Computed values

When the (100) surface of ScAlGe (C2/m) (8.2 Å film) is calculated with DFT-r2SCAN, the N(E) within ~0.2 eV of EF is 0.456 states/eV per atom.
When a film with its surfaces parallel to the (111) planes of Ir6Al2B (thickness ≈ 9 Å, indices referred to the ordered cell, Ga substituted for the outermost Al) is calculated with DFT-HSE06, the N(E) within ~0.2 eV of EF is 0.531 states/eV per atom.
When Pd5Ag4(100) surface (I4/mmm) (12.6 Å slab) is calculated with DFT-r2SCAN, the N(E) within ~0.2 eV of EF is 0.643 states/eV per atom.
When SrAu2Zn2 (P4/nmm) is calculated with DFT (LDA) (remark: doubtful: the k-mesh, or the interpolation on it, may be too coarse), the N(E) within ~0.2 eV of EF is 0.448 states/eV per atom.